{"formula": "amorphous gallium-zinc oxide (2:1 Ga:Zn)", "case": "Ga atom (bonded to 4 O; 2.62 Å from the defect) at interstitial H (charge +1; as a hydroxyl; nearest metals Ga at 2.4 Å, Ga at 2.6 Å, Zn at 2.6 Å, Ga at 2.6 Å and Zn at 3.2 Å)", "xc": "DFT-r2SCAN", "remark": "not checked against measurements; a learned potential made the glass; without the cell's charged background, about 0.2 eV higher per unit of positive charge; with the core hole its sign may differ", "initial-state Ga 1s binding-energy shift (relative to its element's mean in the defect-free film) [eV]": -0.15, "initial-state Ga 1s binding-energy shift (relative to the same atom without the defect) [eV]": 0.15}
{"formula": "non-crystalline In–Ga–Zn oxide with [In]:[Ga]:[Zn] = 2:3:1", "case": "Ga atom (bonded to 4 O; to 5 O without the defect; 2.37 Å from the defect) at an O vacancy (charge +2; the missing O was bonded to 2 In and 2 Ga; nearest metals Ga at 2.1 Å, In at 2.3 Å, Ga at 2.4 Å, In at 2.7 Å and Ga at 3.3 Å)", "xc": "DFT-r2SCAN", "remark": "not checked against measurements; a learned potential made the glass; without the cell's charged background, about 0.2 eV higher per unit of positive charge; with the core hole its sign may differ", "initial-state Ga 1s binding-energy shift (relative to its element's mean in the defect-free film) [eV]": 0.12, "initial-state Ga 1s binding-energy shift (relative to the same atom without the defect) [eV]": 0.36}
{"formula": "non-crystalline In–Ga–Zn oxide with [In]:[Ga]:[Zn] = 1:4:1", "case": "Ga atom (bonded to 4 O; 2.84 Å from the defect) at interstitial H (charge -1; as H on metal; nearest metals Ga at 1.6 Å, Zn at 1.8 Å, Ga at 2.8 Å, Ga at 2.9 Å and Ga at 3.0 Å)", "xc": "DFT-r2SCAN", "remark": "not checked against measurements; a learned potential made the glass; usually not the lowest form at this charge; without the cell's charged background, about 0.2 eV higher per unit of positive charge; with the core hole its sign may differ", "initial-state Ga 1s binding-energy shift (relative to its element's mean in the defect-free film) [eV]": 0.03, "initial-state Ga 1s binding-energy shift (relative to the same atom without the defect) [eV]": -0.03}